First-principles data

Crystal; Space group; Case; Functional; Remark; Result; experiment
Pb₅Se₄Te; R3̄m, rhombohedral; -; DFT-PBEsol; -; mean atomic volume 29.4 Å³/atom; -
Ag₂NiSn; -; (100) film, thickness ≈ 9 Å, indices referred to the ordered cell, Au substituted for the outermost Ni; DFT-PBEsol; -; "average nearest-neighbour interatomic distance 2.773 Å; thickness between the outermost atoms 7.241 Å; substituent–host NN distance in the slab 2.818 Å"; -
Al₂GaSb₃; P3m1, trigonal; -; PET-MAD-S 1.6 (machine-learned potential); -; mean atomic volume 29.3 Å³/atom; -
orthorhombic GeS; Pnma; sheet, 3 layers; rev-vdW-DF2; -; cleaving energy 0.53 J m-2; -
zinc-blende AlAs(1 1 0) slab; -; slab thickness = 16.1 Å; DFT-PBEsol; -; valence band maximum below the vacuum level 5.35 eV; AlAs (F-43m): ionisation energy = 6 eV
InSb-I(1 1 0) slab; -; slab thickness = 11.5 Å; DFT-PBEsol; -; valence band maximum below the vacuum level 4.53 eV; ionisation energy = 4.84 eV (single crystal, (110) face, 1x1 surface)
AlAs₂Ga(0 1 0) slab; Cm, monoclinic; slab thickness = 6.0 Å; PET-OMAD-S (machine-learned potential); -; E_surf 0.67 J m-2; -
NiSi₂Zr(1 0 0) slab; Pmn2₁, orthorhombic; slab thickness = 7.7 Å; DFT-PBEsol; -; E_vac − EF 4.10 eV; -
Pt5S2Se8; P-3m1; Cl substituting for Se (site 2 of 4), 1 in 32; rev-vdW-DF2; -; near-Fermi-level density of states (DOS, window half-width ≈ 0.4 eV) 0.254 states/eV per atom; -
CdSe₃TeZn₃; R3m, rhombohedral; -; DFT-r2SCAN; -; mean atomic volume 25.6 Å³/atom; -
LiNaNb₂O₆; R3, rhombohedral; -; DFT-PBEsol; -; "length of lattice vector a 5.342 Å; lattice constant c 13.81 Å"; -
cotunnite-type CaF₂(0 1 0) slab; -; slab thickness = 5.3 Å; DFT-r2SCAN; -; valence band maximum below the vacuum level 8.71 eV; CaF2 (Fm-3m): ionisation energy = 11.96 eV (printed as work function, Fermi energy plus half the gap)
ClCsO₃(1 0 0) slab; Pmn2₁, orthorhombic; slab thickness = 6.6 Å; DFT-PBEsol; -; electron affinity (EA) 1.05 eV; -
Ge₃Pd₂Pt₄; Amm2, orthorhombic; -; DFT-r2SCAN; doubtful: the cell and its end members may not have kept one structure; mixing energy relative to Pt₂Ge and Pd₂Ge in the P6̄2m structure -42.51 meV per atom; -
Ge₃N₈Si₂Sn; Pm, monoclinic; -; DFT-PBEsol; -; "length of lattice vector a 7.868 Å; cell parameter along the b axis 3.076 Å; lattice constant c 7.986 Å"; -
CuAlTe2; I-42d; Ga substituting for Al, 1 in 8; AM05; -; "calculated widest gap in the density of states around EF 0.919 eV; calculated energy gap between occupied and unoccupied states 0.919 eV"; undoped CuAlTe2 (chalcopyrite, I-42d): band gap = 2.06 eV (300 K)